Computed values

crystal; case; theory; remark; result
MeOH adsorbed on α-cristobalite SiO2(101) with 4.9 single silanols per nm²; coverage 0.61 per nm², intact; RPA@PBEsol//r2SCAN+rVV10; the same calculation in CCSD(T)-corrected RPA+rSE missed its lab check; E_slab+ads − E_slab − E_ads,free -0.70 eV
amorphous In-Ga-Zn oxide (In:Ga:Zn = 2:1:1); "O atom (neighbours In at 2.05 Å (which has 5 O), In at 2.10 Å (5 O), In at 2.12 Å (4 O); 2.32 Å from the defect) at an O vacancy (charge +1; the missing O was bonded to 3 In; nearest metals In at 1.8 Å, In at 2.1 Å, In at 2.3 Å, In at 3.1 Å and Ga at 3.3 Å)"; HSE06 on r2SCAN geometries; "not checked against measurements; a learned potential made the glass; it may ionize in a larger cell; this form is never the stable one in HSE06"; "isotropic component of the ¹⁷O hyperfine tensor -98.0 MHz; principal ¹⁷O hyperfine coupling constant of smallest magnitude -91.0 MHz; oxygen-17 principal hyperfine parameter A of intermediate magnitude -91.0 MHz; ¹⁷O hyperfine principal value (largest in magnitude) -111 MHz"
reaction TiCl4(g) + 52/9 [Al(CH3)2Cl]2(g) + 13/2 H2(g) → Al3Ti(s) + 13/9 Al(CH3)3(g) + 52/9 Al(CH3)Cl2(g) + 4/3 AlCl3(g) + 13 CH4(g); -; ωB97M(2) with measured sublimation enthalpies and rev-vdW-DF2's formation energy of the solid; the same calculation in ωB97M-V missed its lab check; enthalpy of reaction at 298 K -0.52 eV
aqueous Al-N scission with F⁻ as the etching species (Al(OH)2(H2O)-NHAl(OH)2(H2O) cluster for AlN); 3 further explicit waters, etchant at 1 mol/L, a path on which the metal first binds the new group; DLPNO-CCSD(T)/CBS//B3LYP-D4 plus ωB97M-V/SMD solvation; "this method missed its lab check; includes the metal's uptake of water; the metal may hold too few waters; forms with a further bridge, which can be much lower, were left out"; "Gibbs free energy of the reactant complex relative to the separated reactants at 25 °C 4.1 kJ mol⁻¹; free energy of TS1 with respect to the isolated reactants at 25 °C (Al–F formation with 2 H transfers) 37.0 kJ mol⁻¹; Gibbs free energy of the intermediate (bond intact, new non-water ligand on the metal) relative to the separated reactants at 25 °C -36.4 kJ mol⁻¹; free energy of the second transition state (Al–N bond breaking) relative to the isolated reactants at 25 °C 18.7 kJ mol⁻¹; Gibbs free energy change from the separated reactants to the product complex at 25 °C -71.2 kJ mol⁻¹"